First-principles data

With CCSD(T)//ωB97X-D3(BJ), we obtain for the gas-phase dissociation TiCl4(NCMe) → TiCl3(NCMe) + Cl (NCMe: acetonitrile) (remark: not checked against measurements; some of this molecule's thresholds have a large triples correction) a bond dissociation energy at 0 K of 3.23 eV.
With r²SCAN+rVV10//rev-vdW-DF2, we obtain for Pt(111) with adsorbed NH2N (remark: the same calculation in rev-vdW-DF2 missed its lab check) a ΔE_form (ref. NH3(g) and H2(g)) of 1.37 eV.
With DFT-PBEsol, we obtain for the open step along [11-2] on the (111) surface of NiSi2 (fluorite structure, unreconstructed, terrace ending in a whole Si-Ni-Si layer, one layer high, from the vicinal (597) surface with terraces 13.3 Å wide, third lowest-energy edge termination in PBEsol at midway chemical potentials, whose least coordinated atom is Ni with 4 neighbours, with 1 fewer Si atom per period than the crystal and its terraces would have, mean over the Si atoms with 6 neighbours within 2.80 Å) an atomic shift from the bulk-truncated position perpendicular to the vicinal plane (positive toward the vacuum) of -0.13 Å and a mean bond-length relaxation (d − d_bulk)/d_bulk of -2.0 %.
With DFT (r2SCAN), we obtain for P on the Ge site paired with Ga on the Si site (P_Ge–Ga_Si) in zinc-blende SiGe (an ordered alloy, charge 0, C3v symmetry, local vibrational mode: the 3rd highest of 4, mostly of atoms other than the defect's P, 2-fold degenerate, in a phonon gap) (remark: its lab check passed, but had no case like this) a harmonic wavenumber of 270 1/cm and a harmonic mode frequency ω (64-site supercell, Brillouin zone sampled at one point) of 271 1/cm.
With DD-PBE0 on HSE06 geometries, we obtain for N at an interstitial site paired with Sn on the Hf site (N_i–Sn_Hf) in monoclinic hafnium(IV) oxide (space group P21/c) (charge 0, spin 1/2, about C1 symmetry, nucleus: O with 3 Hf at 2.09 to 2.18 Å, 2.59 Å from the atom with the most spin) a ¹⁷O isotropic hyperfine coupling constant of -7.80 MHz, an anisotropic ¹⁷O hyperfine coupling constant b (A∥ = a + 2b) of -4.23 MHz, a CQ(¹⁷O) of 1.58 MHz and an atomic spin population (Voronoi partitioning) of 0.024 electrons.
Calculations on the reaction Pt(CH3)3(Cp)* → Pt(CH3)2(Cp)* + CH3* on Si-terminated PtSi(011) (axes b < a < c) precovered with 5.7 I per nm² (in-plane cell area 1.58 nm²) with RPBE//rev-vdW-DF2 (remark: the surface itself rearranges; the reactant is unbound in this method, so this means little) yield an energy barrier for the surface reaction from the adsorbed initial state of 2.21 eV.
Calculations on V_Ga near the interface of HfO2 with the (0001) face of GaN (1.6 Å into the GaN from interface 2 (N-face (000-1) GaN against HfO2), site bonded to 4 N) with hybrid DFT (HSE06) (remark: one site in one model; includes a wider rearrangement of the stack; not converged with the cell's size; this method missed its lab check) yield a (-1/-3) charge transition level above the VBM of GaN of 2.48 eV, a thermodynamic transition level (-1/-3), energy below the conduction band edge of GaN of 0.73 eV, a -1/-3 CTL referenced to the VBM of amorphous HfO2 of 3.15 eV and an EC − Et (-1/-3, a-HfO2) of 2.41 eV.
With harmonic transition-state theory on r²SCAN+rVV10//rev-vdW-DF2, we obtain for the reaction AlF2I* → AlF2* + I* on Al-terminated Ni2Al3(10-11) (remark: the same calculation in rev-vdW-DF2 missed its lab check on barriers) a log10 of the forward rate constant in s⁻¹ at 200 °C of 9.3, a log10 of the forward rate constant in s⁻¹ at 300 °C of 9.9, a log10 of the forward rate constant in s⁻¹ at 400 °C of 10.3, a log10 of the reverse reaction rate per site in s⁻¹ at unit coverages and 300 °C of 10.1 and a base-10 logarithm of the reactive sticking coefficient at 300 °C of 0.0.
With hybrid DFT (HSE06), we obtain for F on the C site paired with Be on the Si site (F_C–Be_Si) in 4H-carborundum (4H polytype, charge 0, spin 1/2, on the hexagonal site of Si and the quasi-cubic site of C, about C1 symmetry, nucleus: Si with 3 C at 1.85 to 1.86 Å, with the most spin) (remark: this charge is never the stable one; the isotropic part lacks core polarization) a ²⁹Si HFC Axx (principal value of smallest magnitude) of -245 MHz, a middle principal silicon-29 HFC value by magnitude of -245 MHz and a ²⁹Si A-tensor eigenvalue of greatest magnitude of -431 MHz.
With rev-vdW-DF2, we obtain for Al(CH3)3 adsorbed on Al-terminated θ-CuAl2(001) precovered with 2.2 Me-amd per nm² (1.83 nm² cell, Me-amd: N,N'-dimethylacetamidinate) (remark: the layer has a lower arrangement that the search missed) a nearest-neighbor distance from adsorbate Al to surface Al of 2.90 Å and a longest Al–C bond in the adsorbed species of 2.02 Å.
Calculations on O on the As site (O_As) in B3 aluminium arsenide (q = -1, point group Cs) with DFT (r2SCAN) yield a mean bond length d_O–Al from the defect O to its 2 nearest Al atoms (64-atom host supercell, 1×1×1 k-mesh) of 1.849 Å and a net μ_spin of 0 μ_B.
Calculations on a Ga atom (bonded to 4 O; 3.80 Å from the defect) at interstitial H (charge -1; as H on metal; nearest metals Ga at 1.7 Å, In at 2.1 Å, Zn at 3.5 Å, Ga at 3.6 Å and Ga at 3.8 Å) in a-InGaZnO (In:Ga:Zn = 1:2:1) with LAK on r²SCAN geometries (remark: such values missed their lab check; a learned potential made the glass; usually not the lowest form at this charge; includes a lasting rearrangement of the glass) yield a gallium-71 quadrupolar coupling C_Q of -16.6 MHz.
With RPBE on rescaled r²SCAN geometries, we obtain for F at an interstitial site (F_i) in WC (tungsten monocarbide) (space group P-6m2) (F2 partial pressure of 1 bar, provided no compound precipitates) (remark: not checked against measurements) a log10 of the fluorine solubility (atoms per host atom) at 100 °C of -47.3, a log10 of the fluorine solubility (atoms per host atom) at 400 °C of -28.6 and a log10 of the fluorine solubility (atoms per host atom) at 800 °C of -19.9.
Calculations on O-adsorbed Ag(100) (θ = 12.0 O/nm², initially adsorbate-free surface) (surface area of 1.33 nm² per cell) with RPBE//r²SCAN+rVV10 (remark: a rebuilt layer, which a real surface needn't reach; r2SCAN+rVV10 missed its lab check on level shifts) yield a work function (WF) of 4.41 eV and a shift in work function (ΔΦ) caused by the surface modification of 0.36 eV.
Calculations on the reaction SiH3* → SiH2* + H* (further dissociation; following SiH4 → SiH3* + H*; the grafted Si is bonded to three Co of the surface) on bare Co(0001) (0.84 nm² cell) with r²SCAN+rVV10 yield a ZPE correction to Ea of -0.07 eV and a zero-point energy correction to the reaction energy of -0.02 eV.
With DD-r²SCAN, we obtain for Mg on Si's site next to Si on N's site in β-Si3N4 (space group P63/m) (in its lowest form at each charge) (remark: not checked against measurements) a trace of the relaxation volume tensor for q = +3, EF at the VBM of 1.1 Å^3, a relaxation volume for q = +3, EF at the CBM of 7.9 Å^3, a change in formation energy per unit tensile biaxial strain in the (001) plane for charge state +3 with the Fermi level at the valence band maximum of -233 meV/%, a dE_f/dε for uniaxial stress ∥ [100] (ε > 0 in tension, q = +3, EF = E_VBM, min. over orientations) of -139 meV/% and a formation energy change per unit tensile strain under [100] uniaxial stress, highest value over orientations, q = +3, EF at the valence band maximum of 42 meV/%.